Computed values

GdCu2ScO2Se2 (P4mm), 155Gd Mössbauer spectrum
functional: r2SCAN meta-GGA
Gd IS (vs. SmPd3 source): 0.51 mm/s
Gd Mössbauer quadrupole coupling constant e²qQ: 3.45 mm/s
EFG tensor eigenvalue Vzz for Gd: 7.84 ×10²¹ V/m²
Gd-site field-gradient asymmetry parameter: 0.00

CaMg2AgIn4 (R-3m)
functional: r2SCAN meta-GGA
Bader volume averaged over Ca sites: 14.9 Å^3
Bader volume averaged over Mg sites: 8.7 Å^3
Bader volume averaged over Ag sites: 22.5 Å^3
Bader volume averaged over In sites: 34.0 Å^3

KBaPuO4 (I4mm)
functional: r2SCAN meta-GGA
shortest Pu–O bond length: 1.99 Å
shortest Ba–O bond length: 2.61 Å
shortest K–O bond length: 2.66 Å

K2EuWO4(PO4) (Ibca)
functional: r2SCAN meta-GGA
me* along a: 26 m_e
electron mass parallel to the b-axis: 44 m_e